Simulation summary

With G0W0@ωB97X-D3(BJ)//ωB97X-D3(BJ), we obtain for gaseous SiCl2(NEtMe) (name: dichloro(ethylmethylamido)silicon) (remark: not checked against measurements) a binding energy of occupied level 19 counted down from the HOMO, degenerate levels counted once of 20.3 eV, a binding energy of occupied level 20 counted down from the HOMO, degenerate levels counted once of 22.3 eV, a binding energy of occupied level 21 counted down from the HOMO, degenerate levels counted once of 24.4 eV, a binding energy of occupied level 22 counted down from the HOMO, degenerate levels counted once of 25.0 eV, a binding energy of occupied level 23 counted down from the HOMO, degenerate levels counted once of 25.5 eV and a binding energy of occupied level 24 counted down from the HOMO, degenerate levels counted once of 28.4 eV. Calculations on a Sc dopant on a Si site complexed with a F interstitial defect (Sc_Si–F_i) in 4H-silicon carbide (4H polytype, charge -1, spin 1/2, on the quasi-cubic site of Si, about C1 symmetry, nucleus: Si with 1 F at 1.88 Å and 4 C at 1.89 to 1.97 Å, 1.92 Å from the atom with the most spin) with HSE (remark: this charge is never the stable one; the isotropic part lacks core polarization) yield a ²⁹Si HFC A_xx (principal value of smallest magnitude) of 26.3 MHz, an intermediate-magnitude principal value of the ²⁹Si hyperfine tensor of 27.9 MHz and a largest-magnitude principal value of the ²⁹Si hyperfine tensor of 28.7 MHz. Calculations on a Ga atom (with a share of the trapped electrons; neighbours O at 1.80, 1.92 and 2.10 Å; nearest metal Ga at 2.45 Å; 1.82 Å from the defect) at an O vacancy holding one H (charge -1; as H on metal; the missing O was bonded to 1 In and 2 Ga; nearest metals Ga at 1.3 Å, Ga at 1.8 Å, In at 2.4 Å, Ga at 3.1 Å and Ga at 3.6 Å) in amorphous In-Ga oxide (In:Ga = 1:5) with r²SCAN (remark: such values missed their lab check; a learned potential made the glass; the structure isn't a minimum in HSE06; it may ionize in a larger cell; metals trap two of the electrons, and in HSE06 such forms are almost never as stable as charge +1) yield a ⁷¹Ga quadrupole coupling C_Q (eQV_zz/h) of -41.8 MHz and an asymmetry parameter η of the electric field gradient tensor of 0.63. With HSE06 on r2SCAN geometries, we obtain for an O atom (bonded to 1 In and 3 Zn; 3.33 Å from the defect) at an O vacancy (charge +2; the missing O was bonded to 2 In and 2 Zn; nearest metals Zn at 2.2 Å, In at 2.5 Å, Zn at 2.6 Å, In at 2.6 Å and Zn at 3.3 Å) in amorphous oxide of In and Zn in the atomic ratio 1:2 (remark: such values missed their lab check; a learned potential made the glass) a ¹⁷O quadrupole coupling C_Q (eQV_zz/h) of -2.14 MHz. Calculations on a C atom (in C2H6GaO; bonded to 2 H, C and Ga) of the adsorbed product of the step O-GaEt2* + H2O → O-GaEt(OH)* + C2H6 (earlier: GaEt3 binds at O-H and loses Et as C2H6) on hydroxylated (-111) face of monoclinic-phase HfO2 bearing 2.3 terminal and 2.3 bridging OH groups per square nanometer (0.76 nm⁻² coverage) with HSE06 ΔSCF on r2SCAN+rVV10 geometries (remark: its lab check passed, but had no case like this; the product may have lower forms) yield an E_B(C 1s) (adsorbate-free surface E_vac = 0, calibrated to one experimental line) of 289.65 eV. With r2SCAN+rVV10, we obtain for the reaction SiH2Cl* → SiH2* + Cl* (further dissociation; following SiH2Cl2 → SiH2Cl* + Cl*; the grafted Si is bonded to one Pt of the surface) on uncovered Pt(111) surface (in-plane supercell area 1.07 nm²) (remark: its electronic state is in doubt) a zero-point energy difference between transition state and initial state of -0.03 eV and a zero-point energy correction to the reaction energy of -0.03 eV. With RPBE on r2SCAN+rVV10 geometries, we obtain for a short-circuited TaN(111)/Hf0.5Zr0.5O2(001)/TaN(111) capacitor with a polar Pca2_1 film and Ta-terminated electrodes (8 cation planes thick, ordered alloy, rock-salt TaN strained to fit the film, abrupt single-domain model, polarization counted from cubic fluorite, with 1/2 O removed and 1/2 N added for each outermost cation at its top interface) (remark: not checked against measurements; an electrode reconstructed; a band edge is near the Fermi level in r2SCAN+rVV10, so carriers may spill into the film; electrons in the film probably pin an interface's barrier; such voltages were far off in lab checks, mostly with the wrong sign) a built-in bias V_bi (TE minus BE electron barrier, D = 0) of -0.57 V. With HSE, we obtain for a C substitutional complexed with a C substitutional (CGe–CGe) in germanium-I (total magnetic moment 0 μB for q = 0 and 1 μB for q = -1) (remark: the pair isn't bound at some charges) a (−1/0) charge transition level above the VBM of 0.59 eV and a (−1/0) charge transition level below the CBM of 0.20 eV. Calculations on an Al dopant on a Zr site complexed with a H interstitial defect (Al_Zr–H_i) in monoclinic zirconia (charge -1, spin 1/2, about C1 symmetry, nucleus: Zr with 7 O at 2.08 to 2.41 Å, with the most spin) with DD-PBE0 on HSE06 geometries (remark: hardly checked against measurements for such a metal; this charge is never the stable one; the orbital term is left out, and may be large; the isotropic part lacks core polarization) yield a Zr-91 spin-dipolar hyperfine constant A_dip (A∥ = A_iso + 2A_dip) of -10.3 MHz. With rev-vdW-DF2, we obtain for Ru(acac)3 adsorbed on Al/Ru-terminated RuAl(110) (acac: acetylacetonate) a zero-point energy change on adsorption (ΔZPE) of -0.08 eV, a net charge of the adsorbed species by Bader analysis of -2.10 e, a work function change upon adsorption at one adsorbate per 1.77 nm² of -1.29 eV and an upper end of the adsorbate's harmonic vibrational spectrum of 3105 cm⁻¹. Calculations on heavily doped AlAs (F-43m) with 3.12% substitution of As by Se ([Se] = 6.8×10²⁰ cm⁻³) (regularly spaced neutral dopants, constrained to the pristine r2SCAN cell, no SO coupling) with r²SCAN (remark: the same calculation in HSE06 missed its lab check) yield a Fermi energy E_F above the valence-band maximum (VBM) of 2.139 eV, an optical m* for n-type carriers of 0.411 mₑ and an ω_p (unscreened) of 1.51 eV. Calculations on a Sn dopant on a Ga site complexed with a Ga monovacancy (SnGa–VGa) in zinc-blende gallium arsenide (F-43m) (charge 0, spin 1, about Cs symmetry, nucleus: As with 4 Ga at 2.45 to 2.47 Å, 7.87 Å from the atom with the most spin, mean of 2 alike) with PBEsol on HSE06 geometries (remark: probably depends on the cell's size; the isotropic part lacks core polarization; in a test radical the isotropic part was over 25% off the all-electron value) yield a ⁷⁵As isotropic hyperfine coupling constant a_iso of 4.42 MHz and a ⁷⁵As anisotropic hyperfine constant b (A∥ = a + 2b) of 7.33 MHz. With ωB97M-V/SMD//B3LYP-D4, we obtain for the first intermediate in the cleavage of the Ge–O bond of the GeO2 cluster model Ge(OH)3-OGe(OH)3 by HF2⁻ in water (6 further explicit waters, etchant at 1 mol/L, associative path; at this point: adduct) a Ge-O Wiberg bond order (bond to the leaving group) of 0.54, a q_IAO(central Ge) of 1.75 e, a net atomic charge of the leaving O from IAO population analysis of -0.94 e and a Wiberg bond index of the newly formed Ge–F bond of 0.47. With rev-vdW-DF2 on r2SCAN+rVV10 geometries, we obtain for the reaction Sn-O + H2O → Sn-OH + H-O of one molecule with one Sn-O bond in amorphous SnO2 network (for one 1.97 Å Sn–O bond selected for low product energy, attacked Sn coordinated by 5 O, leaving O by 2 Sn, Sn–O–Sn angle 142°) (remark: the same calculation in r2SCAN+rVV10 missed its lab check on reaction energies; a learned potential made the glass; other bonds change too; the search is unsure in glasses with a metal; the attacked bond doesn't fully break) a reaction energy relative to the gas-phase molecule and the pristine glass (negative = exothermic) of -1.15 eV. With DFT-LDA, we obtain for layered hexagonal (held flat) ZnO with Be on 25% of the cation sites (clamped to the wurtzite phase's (0001) plane at -1% biaxial strain, one quasi-random Zn36Be12O48 cell) (remark: not checked against measurements) a lattice constant a of 3.024 Å and a c-axis length of 5.149 Å. Calculations on an In atom (bonded to 5 O; 3.89 Å from the defect) at an O vacancy holding one H (charge -1; as H on metal; the missing O was bonded to 1 Ga and 2 Zn; nearest metals Ga at 1.6 Å, Zn at 1.7 Å, Zn at 2.3 Å, Zn at 3.1 Å and Zn at 3.2 Å) in a-In–Ga–Zn–O with cation ratio In:Ga:Zn = 1:1:4 with r²SCAN (remark: not checked against measurements; a learned potential made the glass; metals trap two of the electrons, and in HSE06 such forms are almost never as stable as charge +1; without the cell's charged background, about 0.2 eV higher per unit of positive charge; with the core hole its sign may differ) yield an In 1s binding energy shift in the initial-state approximation, relative to the In mean in the pristine film of -0.16 eV and an initial-state In 1s core-level binding energy shift relative to the same atom in the defect-free structure of 0.05 eV.